At the r2SCAN level, C15 LaAl2 (remark: not checked against measurements) shows a (ħω_p)² of 14.3 eV².
According to ωB97X-D3(BJ), gaseous InH(NH3) (name: amminehydridoindium) has an In–H distance (center to ligand) of 1.859 angstrom, an interatomic distance d(In-N) of 2.638 angstrom and a H–In–N valence angle of 78 deg.
At the r2SCAN+rVV10 level, Lu substituting for Al at the 180° domain wall on (21-30) in wurtzite AlN (an IDB* with a kink every 2½ cells, whose step moves those kinks, charge 0, one defect per 82 Å² of wall) shows a shortest Lu bond length at the most stable site at the domain wall of 2.11 angstrom, a Bader charge of Lu at its most stable site at the domain wall of 1.93 e, a shortest bond length of Lu in the energetically favored domain of 2.11 angstrom and a net atomic charge of Lu from Bader analysis, preferred domain of 1.93 e.
At the rev-vdW-DF2 level, CH3CH2CH2C on Ru(0001) shows a Bader charge on the adsorbate (net) of -0.42 e, a change in work function due to adsorption of one adsorbate per 1.02 nm² of -0.61 eV and a wavenumber of the stiffest harmonic adsorbate mode of 3016 cm-1.
At the scalar-relativistic MP2 level, a two-atom system of uncharged Li and Zn in free space (lowest electronic state found, classical scattering by the repulsive part of the potential, by centre-of-mass energy) (remark: not checked against measurements) shows a momentum transfer cross-section σmt at a collision energy of 100 eV of 1.58 Å², a momentum transfer cross-section σmt at a collision energy of 300 eV of 0.794 Å², a momentum transfer cross-section σmt at a collision energy of 1000 eV of 0.315 Å² and a momentum transfer cross-section σmt at a collision energy of 3000 eV of 0.122 Å².
At the r2SCAN level, an O atom (bonded to 2 In and 2 Zn; 3.36 Å from the defect) at an O vacancy (charge 0; the missing O was bonded to 3 In; nearest metals In at 1.3 Å, In at 1.9 Å, In at 2.6 Å, In at 3.6 Å and Zn at 3.8 Å) in a-In–Ga–Zn–O with cation ratio In:Ga:Zn = 3:1:2 (remark: such values missed their lab check; a learned potential made the glass) shows a ¹⁷O quadrupolar coupling constant C_Q of 1.91 MHz and an EFG asymmetry parameter η of 0.55.
At the PBEsol + Boltzmann transport level, TiB [Pnma] (remark: the same calculation in r2SCAN missed its lab check) shows a ρph along the a axis at 673 K of 65.6 uOhm cm, a b-axis phonon-limited resistivity at 673 K of 25.4 uOhm cm, a phonon-limited electrical resistivity along c at 673 K of 57.8 uOhm cm and an orientationally averaged phonon-limited resistivity at 673 K of 41.7 uOhm cm.
At the HSE06//r2SCAN+rVV10 level, the reaction OH(surface) + HCl(g) → Cl(surface) + H2O(g) on chlorine-modified amorphous HfO2 in which 3.3 out of 6.7 OH per nm² have been substituted by Cl (1.20 nm² cell) (remark: not checked against measurements; a rebuilt layer, which a real surface needn't reach; one patch of a glass that a learned potential made) shows an average reaction energy from zero to this coverage of -0.39 eV and an incremental reaction energy, averaged from 1.7 per nm² up to this coverage of -0.26 eV.
According to PBEsol, Ni3Lu2Si5 [Ibam] (r2SCAN structure, axes c < a < b) has a ballistic conductance per unit area across the (111) plane of 0.334 ×10¹⁵ S/m².
According to B2GP-PLYP-D3(BJ)//ωB97X-D3(BJ), the gas-phase ion-pair formation e⁻ + IrCp(chd) → IrCp⁻ + chd⁺ + e⁻ (chd: 1,3-cyclohexadiene) (remark: not checked against measurements) has a 0 K thermochemical threshold energy of 12.07 eV.
At the r2SCAN+rVV10//rev-vdW-DF2 level, Ti(CH2)(CH3)Cp2 adsorbed on N/Ti-terminated TiN(100) (remark: the same calculation in rev-vdW-DF2 missed its lab check) shows a formation energy relative to Ti(s), CH4(g) and H2(g) of 12.34 eV.
According to ωB97M-V//ωB97X-D3(BJ), the gas-phase dissociative ionization e⁻ + MoO(Me-amd) → Mo(Me-amd) + O⁺ + 2 e⁻ (Me-amd: N,N'-dimethylacetamidinato) (remark: not checked against measurements) has a 0 K thermochemical threshold energy of 20.86 eV.